Computed values

## RuIrGaAl (space group P4mm, tetragonal)
PET-OMat-S (machine-learned potential) results
remark: without LO-TO splitting
highest Γ-point phonon frequency: 343 cm-1

## Hg₂ZnSeTe₂ (space group Imm2, orthorhombic)
GGA-PBEsol results
remark: without LO-TO splitting
highest Γ-point phonon frequency: 181 cm-1